amorphous InGaZnO4 (cooled at 3 K/ps), In atom (bonded to 5 O; 3.89 Å from the defect) at an O vacancy holding two H (charge +2; as one H on metal and a hydroxyl; the missing O was bonded to 1 In, 1 Ga and 1 Zn; nearest metals In at 2.0 Å, Ga at 2.0 Å, Zn at 2.5 Å, Zn at 2.9 Å and Ga at 2.9 Å) | HSE06 on r2SCAN geometries (remark: such values missed their lab check, which had only other elements; a learned potential made the glass) | nuclear quadrupole interaction constant C_Q(¹¹⁵In) 259 MHz